{"formula": "Ca4 Ir1 Pt1(001) surface", "sg": "C2/c", "case": "10.5 Å slab", "xc": "MS-PBEl", "workfunction [eV]": 2.65}
{"formula": "Ba2 Ga3 In5", "sg": "P4̄m2", "xc": "TM", "density of states within about 0.4 eV of the Fermi energy [states/eV per atom]": 0.309}
{"formula": "In4Ga3As6Sb", "sg": "R3m", "case": "neutral Ga vacancy (next to 3 As and 1 Sb), 42-atom cell, from the pure elements", "xc": "DFT-HSE06", "remark": "doubtful: it includes the strain energy of another functional's geometry", "energy of formation [eV]": 3.77}
{"formula": "Pt4 S10 Sn1", "sg": "C2/m", "xc": "r2SCAN+D3(BJ)+SOC", "theoretical maximum bandgap in the neighbourhood of the Fermi energy [eV]": 1.157, "theoretical energy of the lowest unoccupied state relative to the highest occupied state [eV]": 1.157}
{"formula": "2H-YCuO₂", "sg": "P6₃/mmc", "case": "Au_Y defect, 1 out of 8", "xc": "DFT-HSE06", "theoretical energy of the lowest unoccupied state relative to the highest occupied state [eV]": 1.862}
{"formula": "Er1 Pt1 Sb1", "sg": "F4̄3m", "xc": "DFT-HSE06", "magnetic moment per atom [μ_B/atom]": 1.00}
{"formula": "Al1 C2 In1 V4", "sg": "P6̄m2", "case": "neutral Al_V defect (site 2 of 2), 32-atom host supercell", "xc": "DFT-r2SCAN", "mean outward relaxation of the nearest neighbours around the defect [Å]": 0.026, "maximum host-atom displacement [Å]": 0.058}
{"formula": "Ag2 In1", "sg": "Cmcm", "xc": "DFT (LDA)", "density of states within about 0.2 eV of the Fermi energy [states/eV per atom]": 0.276}
{"formula": "O3 W1", "sg": "P6₃cm", "case": "Se_O defect (next to 1 W), 1 out of 18", "experiment": "undoped O3 W1 (phase not stated): band gap 2.8 eV (indirect, approximate)", "xc": "DFT-PBEsol", "remark": "doubtful", "theoretical maximum bandgap in the neighbourhood of the Fermi energy [eV]": 0.615}
{"formula": "TlFeBr3", "sg": "Pnma", "case": "(010) surface, 3.8 Å film", "xc": "HISS", "IP [eV]": 7.09}
{"formula": "Ge2 Nb2 Ni1(100) surface", "sg": "C2/m", "case": "4.3 Å slab", "xc": "HSE12s", "workfunction [eV]": 4.30}
{"formula": "Fe", "case": "(0001) film, about 8 Å thick, with Ni for the outermost Fe", "xc": "DFT-HSE06", "theoretical band gap Eg [eV]": 0.00}
{"formula": "Al1 Ni4", "sg": "C2/m", "case": "Si_Al defect, 1 out of 6", "xc": "DFT-PBEsol", "density of states within about 0.4 eV of the Fermi energy [states/eV per atom]": 1.287}
{"formula": "Cr5Al8", "sg": "R3m", "case": "Ge substituting for Al (next to 9 Al and 3 Cr), 1 in 16", "xc": "MACE-MPA-0 (machine-learned potential)", "energy of substitution [eV]": 0.21}
{"formula": "Cd1 Mg3 Te4", "sg": "Pmm2", "xc": "DFT-r2SCAN", "CBM effective mass [mₑ]": 0.18}
{"formula": "O6 Sb1 Sc1 Sr2", "sg": "C2/m", "case": "neutral v_O defect (5-fold site), 30-atom host supercell, chemical potentials taken from the elemental phases", "xc": "MACE-MPA-0+D3(BJ) (machine-learned potential)", "energy of formation [eV]": 4.86}
{"formula": "NaCl-type CeN", "case": "neutral Liᵢ defect, 32-atom host supercell", "xc": "DFT-PBEsol", "maximum host-atom displacement [Å]": 0.211}
{"formula": "Np2 Rh9 Ta1", "sg": "P3̄m1", "xc": "MACE-MPA-0 (machine-learned potential)", "heat of formation [eV/atom]": -0.45}
{"formula": "Ba1 Mn1 O6 Sr1 Zr1", "sg": "F4̄3m", "xc": "DFT-r2SCAN", "remark": "not the ground state", "VRH shear modulus G [GPa]": 110.0, "Hill Young's modulus EH [GPa]": 273.4, "maximum spin magnetic moment on a single atom [Bohr magnetons]": 2.617, "excess enthalpy over a mechanical mixture of Fm3̄m Sr₂ZrMnO₆ and Fm3̄m Ba₂ZrMnO₆ [meV per atom]": 6.347, "Poisson's ratio (Hill)": 0.242, "polycrystalline longitudinal sound velocity [km/s]": 7.304}
{"formula": "Fe1 S6 Ta2", "sg": "C2/m", "xc": "DFT-HSE06", "maximum spin magnetic moment on a single atom [Bohr magnetons]": 2.529}
{"formula": "Cl1 F2 K1(112̄0) surface", "sg": "R3̄m", "case": "10.8 Å slab", "xc": "r2SCAN+D3(BJ)-ATM", "electron affinity [eV]": 3.04}
{"formula": "Ag2 Cr1 F8 Ga1", "sg": "Cmmm", "case": "neutral v_F defect (next to 1 Ga), 24-atom host supercell", "xc": "DFT-r2SCAN", "remark": "doubtful: a label or description may not fit the structure that was computed", "mean outward relaxation of the nearest neighbours around the defect [Å]": 0.004}
{"formula": "Nb1 Rh1 Se2 Te2", "sg": "Pm", "case": "ultrathin sheet, N = 2 layers", "xc": "MVS", "density of states within about 0.2 eV of the Fermi energy [states/eV per atom]": 0.122}
{"formula": "La1 Ni4 Y2 Zn2", "sg": "C2/m", "case": "Gd_La defect, 1 out of 4", "xc": "DFT-PBEsol", "energy of substitution [eV]": -0.08}